DFT results

## scandium lanthanum oxide (Sc3LaO6) (R3, rhombohedral)
PW91 results
remark: doubtful
effective mass of electrons: 4.29 m_e

## Sc5Al2N7 (C2/m)
PBE results
remark: doubtful: the gap is so narrow that the bands may be inverted
effective mass of electrons: 0.29 m_e

## indium scandium aluminum nitride (InSc2AlN4) (P-4m2, tetragonal), (001) in-plane biaxial strain of -0.75%
LDA results
effective mass of electrons: 0.35 m_e

## α-AlF3 (R-3c)
PBEsol results
effective mass of electrons: 0.54 m_e

## orthorhombic lanthanum scandium oxide, (001) in-plane biaxial strain of +1%
PBE results
effective mass of electrons: 1.28 m_e

## SnC2Si9 (P3), +2% biaxial strain in the (0001) plane, other dimensions held
PBE results
effective mass of electrons: 0.31 m_e

## In4SeS3 (P-3m1, trigonal)
PBE+D3(BJ) results
effective mass of electrons: 0.12 m_e

## barium beryllium telluride (BaBeTe2) (R-3m, rhombohedral)
PBEsol results
effective mass of electrons: 0.37 m_e

## niobia (Pbam, orthorhombic), +1% [010] uniaxial strain
revTPSS results
effective mass of electrons: 1.02 m_e
expt.: unstrained Nb2O5 (phase not stated): electron mass = 3 m_e (density-of-states)

## cesium rubidium lead iodide (CsRbPb2I6) (P4/mmm, tetragonal)
PBE results
effective mass of electrons: 0.15 m_e

## Mg5S4Se (R3m)
r²SCAN+D4 results
effective mass of electrons: 0.27 m_e

## anatase-type SnO2 (I41/amd)
PBEsol results
effective mass of electrons: 0.21 m_e
expt.: SnO2 (P42/mnm): electron mass = 0.3 m_e (density-of-states)

## PbCd3S3Se (P3m1, trigonal)
PBEsol results
remark: doubtful
effective mass of electrons: 0.26 m_e

## scandium hafnium zirconium oxide (Sc4HfZrO10) (Amm2, orthorhombic), (001) in-plane biaxial strain of -1.5%
PBEsol results
remark: doubtful: the differences between the cells may be largely numerical noise or rounding
effective mass of electrons: 2.30 m_e

## magnesium cadmium zinc oxide (Mg2CdZn2O5) (R3m, rhombohedral)
SCAN results
effective mass of electrons: 0.26 m_e

## cubic double perovskite barium zinc tungstate
GLLB-SC results
effective mass of electrons: 2.09 m_e